Computed values

We ran PBE on a (11-20)-oriented surface of rosiaite-type lead metaantimonate (5.4 Å film) and found that its surface energy is 0.77 J/m2.
We ran PBEsol on a (110)-oriented surface of CaLi4N2 (I41/amd) (4.0 Å film) and found that its surface energy is 1.60 J/m2.
We ran PET-OMAD-S (machine-learned potential) on a (010)-oriented surface of GeN4Si2 (P21/m) (7.4 Å film) and found that its surface energy is 2.55 J/m2.
When the (010) surface of Ti3CN2 (C2/c) (13.5 Å film) is calculated with PBEsol, the surface energy is 3.53 J/m2.
When a (010)-oriented surface of AlIn2N4Sc (Cm) (5.1 Å film) is calculated with r2SCAN+SOC (remark: doubtful: it includes the strain energy of another functional's geometry), the surface energy is 1.69 J/m2.
When the (001) surface of galena (PbS) (Fm-3m) (9.0 Å film) is calculated with PBE, the surface energy is 0.24 J/m2.
We ran PBEsol on a (11-20)-oriented surface of CoNiSi3V (R3m) (7.6 Å film) and found that its surface energy is 2.27 J/m2.
We ran PBEsol on a (0001)-oriented surface of AlCoW (P3112) (10.7 Å film) and found that its surface energy is 2.13 J/m2.
When a (11-20)-oriented surface of Mg3O4Zn (R-3m) (6.0 Å film) is calculated with PBEsol, the surface energy is 2.07 J/m2.
We ran PBEsol on the (110) surface of ZnTe (F-43m) (8.6 Å film) and found that its surface energy is 0.33 J/m2. Experimentally, it has a surface energy of 0.56 J/m² ((110) face, fracture energy, fracture experiments).
We ran MACE-MPA-0 (machine-learned potential) on the (100) surface of Mg5CdO6 (C2/m) (4.6 Å film) and found that its surface energy is 2.19 J/m2.
When a (110)-oriented surface of half-Heusler MnNiSb (6.3 Å film) is calculated with PBE, the surface energy is 1.19 J/m2.
When the (010) surface of Mg2ZnO3 (Immm) (6.3 Å film) is calculated with rigid-ion Morse (force field), the surface energy is 1.07 J/m2.
When the (100) surface of TiNbO4 (Cmmm) (9.9 Å film) is calculated with PBEsol, the surface energy is 0.95 J/m2.
We ran PBE on a (11-20)-oriented surface of CNTi2 (R-3m) (7.6 Å film) and found that its surface energy is 3.11 J/m2.
When a (110)-oriented surface of molybdenum tetraboride (MoB4) (Immm) (5.1 Å film) is calculated with PBE, the surface energy is 1.98 J/m2.
When a (11-20)-oriented surface of PbTh (R-3m) (8.7 Å film) is calculated with r2SCAN, the surface energy is 0.92 J/m2.
We ran MACE-MPA-0 (machine-learned potential) on a (11-20)-oriented surface of Ag2NbO6Ta (R-3) (8.2 Å film) and found that its surface energy is 0.78 J/m2.
We ran PBE on a (100)-oriented surface of Ge2IrPt (Pmn21) (3.7 Å film) (remark: doubtful: it includes the strain energy of another functional's geometry) and found that its surface energy is 0.98 J/m2.
When a (11-20)-oriented surface of CdTe2Zn (P3m1) (6.6 Å film) is calculated with LDA (remark: doubtful: it includes the strain energy of another functional's geometry), the surface energy is 0.36 J/m2.
We ran revPBE on the (001) surface of TlI (Fm-3m) (14.2 Å film) and found that its surface energy is 0.02 J/m2.
We ran PBE on the (010) surface of Ga4PAs3 (Cm) (8.0 Å film) and found that its surface energy is 0.58 J/m2.
We ran LDA on a (0001)-oriented surface of alpha-gallium oxide (R-3c) (6.7 Å film) (remark: doubtful: it includes the strain energy of another functional's geometry) and found that its surface energy is 1.16 J/m2.
We ran PBE on a (010)-oriented surface of N5Sc4Y (Immm) (4.6 Å film) and found that its surface energy is 1.05 J/m2.